DFT results

CdHgZnSe₃(010) surface (space group Cm) (slab thickness = 10.5 Å) was studied in PET-OMat-S (machine-learned potential), where its surface energy γ equals 0.21 J/m2.